Computed values

According to rev-vdW-DF2, Mo((CH3)3CN)2(CH3NCH2)(N(CH3)2) adsorbed on Mo(110) precovered with 24.0 B per nm² (surface cell area 1.75 nm²) (remark: the search may have missed a lower arrangement of the layer) has a shortest bond from adsorbate Mo to surface B of 2.19 Å, a shortest bond from adsorbate Mo to surface Mo of 3.38 Å, a shortest bond from adsorbate N to surface B of 1.46 Å, a longest Mo-N bond length within the adsorbate of 2.41 Å, a longest C-N bond length within the adsorbate of 1.53 Å and a longest C-C bond length within the adsorbate of 1.55 Å.

According to DD-r2SCAN, Pt replacing Si in zinc-blende Si$_{0.5}$Ge$_{0.5}$ (chemically ordered alloy, total spin moment of 1 μ_B in the +1 charge state and 2 μ_B in the 0 charge state) (remark: the same atoms are lower as another defect; the spin is unsure; such barriers missed their lab check, and real ones can be far lower) has a Marcus capture barrier (electron capture at charge +1) of 1.27 eV and a Marcus capture barrier (hole capture at charge 0) of 0.14 eV.